Computed values

crystal; case; theory; remark; energy of the heaped or upright form less the flat-lying form [eV]
a 2-atom Ni cluster on α-cristobalite SiO2(101) with 2.4 OSiMe3 and 2.4 OH per nm²; unreacted with the surface; r²SCAN+rVV10; "this method missed its lab check; an atom lies within the surface; rests on an intact structure that is metastable against reacting with the surface"; 0.46
6-atom Zn cluster on a free-standing MoS2 monolayer with 1/16 of the top-layer S atoms removed; unreacted with the surface; rev-vdW-DF2; "the same calculation in r2SCAN+rVV10 missed its lab check; only one of the forms has an atom in the vacancy; a larger cell may hold a lower, longer shape"; -0.73
Pt_4/ML-MoSe2 (ML = monolayer); unreacted with the surface; r²SCAN+rVV10; this method missed its lab check; -1.45
Co_3/α-MoO3(010) (clean surface); unreacted with the surface; PBEsol; "the same calculation in r2SCAN+rVV10 missed its lab check; may include a change of the surface itself; an atom lies within the surface"; 0.08
5-atom Fe nanocluster on the clean (10-10) face of wurtzite-type ZnO; unreacted with the surface; rev-vdW-DF2; the same calculation in r2SCAN+rVV10 missed its lab check; -0.10
Mg_6 on clean TaC(100); unreacted with the surface; PBEsol; "the same calculation in r2SCAN+rVV10 missed its lab check; a larger cell may hold a lower, longer shape"; 1.28
6-atom Nb cluster on hydroxylated α-Al2O3(0001), with 15.3 bridging OH per nm²; unreacted with the surface; rev-vdW-DF2; "the same calculation in r2SCAN+rVV10 missed its lab check; may include a change of the surface itself; rests on an intact structure that is metastable against reacting with the surface; the flat form isn't level"; -2.20
a 4-atom Pt cluster on monolayer 1T-PtSe2; unreacted with the surface; HSE06+D3(BJ)//r²SCAN+rVV10; "the same calculation in r2SCAN+rVV10 missed its lab check; rests on an intact structure that is metastable against reacting with the surface"; -0.66